formula, space group, method, result
AsIr2SbTe2, P21, DFT-HSE06, As–neighbour distance averaged over the 4 closest atoms 2.565 Å; Sb–neighbour distance averaged over the 4 closest atoms 2.636 Å
Al3AsP2, Cc, DFT-PBEsol, As–neighbour distance averaged over the 4 closest atoms 2.448 Å; P–neighbour distance averaged over the 4 closest atoms 2.374 Å
As11Ga6In6P, Amm2, DFT-HSE06, As–neighbour distance averaged over the 4 closest atoms 2.564 Å
ordered In0.25Al0.75Sb0.5As0.5, P1, DFT-HSE06, As–neighbour distance averaged over the 4 closest atoms 2.548 Å
Li4H16AsP3C4O12, P1, HSE06+D3, As–neighbour distance averaged over the 4 closest atoms 1.745 Å